* B1 Cl2 Cs1 O3 Zn2 (space group R32, no. 155), under biaxial strain of -1.5% in the (0001) plane: RS-DDH calculated direct band gap 8.074 eV